Computed values

formula & symmetry & case & functional & mean atomic volume [Å³/atom] \\
\hline
AlGe2TaO6 & Fm-3m, No. 225 & at 6 gigapascals & PET-OMat-S (machine-learned potential) & 11.2 \\
InSn & Cmme, No. 67 & at 1.5 gigapascals & DFT (r2SCAN) & 26.2 \\